First-principles data

Task: estimate the r2SCAN+SOC result for As replacing Ge (next to 2 Ge and 2 Si) in monoclinic Sn3Ge4Si5 [Pm] (1 in 8).
Answer: density of states within about 0.4 eV of the Fermi level 0.131 states/eV per atom

Q: What does BEEF-vdW give for Mg substituting for Cu in CaCu2O3 [Pmmn] (1 in 16)?
A: The density of states within about 0.4 eV of the Fermi level is 0.299 states/eV per atom.